{"compound": "AgAuS", "space_group": "Ima2, no. 46", "system": "ordered P1 structure with 50% unlike-atom pairs", "method": "PET-OMat-S+D3(BJ) (machine-learned potential)", "remark": "doubtful: the cells may differ in a second way, such as a distortion that only some of them made, so their differences needn't come from the stated change", "energy relative to the P21/m order [meV/atom]": 18.25}
{"compound": "SbSeCl", "space_group": "Pm, no. 6", "method": "PET-OMAD-S+D3(BJ) (machine-learned potential)", "energy relative to the P21/m order [meV/atom]": 153.3}
{"compound": "TeAsI", "space_group": "Pm", "system": "Pm order with 67% unlike pairs", "method": "LDA", "remark": "doubtful: it includes the strain energy of another functional's geometry", "energy relative to the P21/m order [meV/atom]": 154.8}
{"compound": "Mo2SSe3", "space_group": "Pmn21, no. 31", "method": "GFN1-xTB (tight binding)", "remark": "doubtful: it relaxed to a cell whose proportions differ from the given one's by over 8%", "energy relative to the P21/m order [meV/atom]": -7.044}
{"compound": "AgNCO", "space_group": "Pm, no. 6", "system": "ordered Pm structure with 100% unlike-atom pairs", "method": "SevenNet-l3i5 (machine-learned potential)", "remark": "doubtful: it includes the strain energy of another functional's geometry", "energy relative to the P21/m order [meV/atom]": 71.10}